{"formula": "CsScMo2O8", "sg": "P-3m1", "xc": "r²SCAN", "mean phonon frequency (Cs) [cm-1]": 55, "mean phonon frequency (Sc) [cm-1]": 278, "mean phonon frequency (Mo) [cm-1]": 302, "mean phonon frequency (O) [cm-1]": 416}